Calculated properties

compound & theory & remark & Eb for penetration through the sheet, from the landing site [eV] \\
\hline
single Hf atom on freestanding monolayer 1H-MoSe2 with a V_Mo defect & rev-vdW-DF2 on r2SCAN+rVV10 geometries & not checked against measurements; a trap on the path costs more to leave; leaving the opening costs more & 0.12 \\